Simulation summary

According to HSE03, BaSrZrPbO6 (Pmmm, #47) (in the BaSrZrTiO6 lattice) has a calculated band gap of 3.74 eV.
At the WC level, Ga4TeSeS2 (P3m1) shows a calculated band gap of 0.21 eV.